tetragonal Nb8 O11 Sr2 (I4/mmm), He interstitial
functional: DFT (r2SCAN)
E_bind (single He interstitial): -1.27 eV
lattice volume expansion due to a single helium interstitial: 4.3 Å^3
change in total cell magnetisation on addition of one helium atom: 0.00 Bohr magnetons

monoclinic O4 Ru1 Zn1 (P2/c), He interstitial
functional: DFT (r2SCAN)
E_bind (single He interstitial): -1.31 eV
lattice volume expansion due to a single helium interstitial: 3.9 Å^3
change in total cell magnetisation on addition of one helium atom: 0.00 Bohr magnetons

AgSn2Sb3 (Cc), interstitial He
functional: r2SCAN+rVV10
E_bind (single He interstitial): -0.39 eV
lattice volume expansion due to a single helium interstitial: 4.0 Å^3
change in total cell magnetisation on addition of one helium atom: 0.00 Bohr magnetons

orthorhombic Fe1 Si1 Ta1 (Pnma), He interstitial
functional: DFT (r2SCAN)
E_bind (single He interstitial): -4.61 eV
lattice volume expansion due to a single helium interstitial: 7.7 Å^3
change in total cell magnetisation on addition of one helium atom: 0.30 Bohr magnetons

cubic Ga1 N1 Sc3 (Pm-3m), He interstitial
functional: DFT (r2SCAN)
E_bind (single He interstitial): -2.70 eV
lattice volume expansion due to a single helium interstitial: 6.0 Å^3
change in total cell magnetisation on addition of one helium atom: 0.00 Bohr magnetons

orthorhombic Ni1 Ru5 (Amm2), He interstitial
functional: DFT (r2SCAN)
remark: in a cell of 24 atoms
E_bind (single He interstitial): -4.31 eV
lattice volume expansion due to a single helium interstitial: 5.8 Å^3

Pt3Si2 (Cmcm), interstitial He
functional: DFT (r2SCAN)
E_bind (single He interstitial): -2.06 eV
lattice volume expansion due to a single helium interstitial: 3.4 Å^3
change in total cell magnetisation on addition of one helium atom: 0.00 Bohr magnetons

orthorhombic B1 Hf3 N2 (Immm), He interstitial
functional: DFT-LDA
E_bind (single He interstitial): -4.03 eV
lattice volume expansion due to a single helium interstitial: 5.5 Å^3
change in total cell magnetisation on addition of one helium atom: 0.00 Bohr magnetons